Simulation summary

Compound	Space group	Case	Theory	Remark	Result
ReO3Br	Pmn21, #31	-	r2SCAN+rVV10	-	net magnetic moment μ 0.00 μ_B/atom
rock-salt zirconium monophosphide(100) surface	-	-	PBE	-	work function Φ 3.79 eV
H2N-Si-NH-Si(O)(O)-H dimer configuration (ε = −1%)	-	-	PBE	-	combined strain and steric hindrance energy 0.55 eV per dimer; ionization energy EI 3.89 eV
yttrium nickel borocarbide (YNi2B2C)	I4/mmm, #139	(213) surface, spin-unpolarized	r²SCAN	-	E_surf 2.05 J/m²
hafnium disilicide (HfSi2)	Pmmn, #59	-	r²SCAN	-	net magnetic moment μ 0.00 μ_B/atom
Ce2N2Te(001) surface	I4/mmm, #139	terminated at a different atomic plane	r²SCAN	may be polar	E_surf 1.36 J/m²
CsAs4O6I	P6/mmm	-	HSE06	-	calculated energy band gap 3.54 eV
NaLuTe2	P-3m1, #164	-	r²SCAN	-	net magnetic moment μ 0.00 μ_B/atom
AlGeTaN4	P21/m	no spin	r2SCAN+rVV10	-	formation enthalpy -0.96 eV atom⁻¹
Cs2Pt7	P6/m	(0001) surface	r²SCAN	-	work function Φ 1.85 eV
YGaF6(01-12) surface	R-3, #148	against: GaAs	band alignment (HSE06, as a correction to r2SCAN+rVV10)	-	ΔEc relative to GaAs (HSE06, most stable surface) 2.45 eV; hole barrier height Φh from GaAs (HSE06, most stable facet) 5.41 eV; minimum band offset relative to GaAs (HSE06) 2.45 eV
Os3Au/Os(0001) (ε = −1.5%, T = 62 °C, p = 10000 Pa)	-	-	RPBE	-	lowest swap energy with the first subsurface layer 2.37 eV; activation barrier for the O + H reaction 1.65 eV; Ea(OH + H) 0.93 eV
(111) facet of Rh (95 °C, 100 Pa)	-	-	RPBE	-	lowest swap energy with the first subsurface layer 0.00 eV; activation barrier for the O + H reaction 1.20 eV; Ea(OH + H) 0.82 eV
NaCu2Se2	I4/mmm, #139	-	PBE	-	density 5.11 g/cm³; E_coh 3.12 eV atom⁻¹; density of states at the Fermi level 0.57 per eV per atom
Tl displaced from its lattice site in AlAs	-	-	PBEsol Born-Oppenheimer dynamics	-	minimum recoil energy for displacement 8.49 eV
LaMgSn(102) surface	Pnma, #62	-	r²SCAN	-	E_surf 0.85 J/m²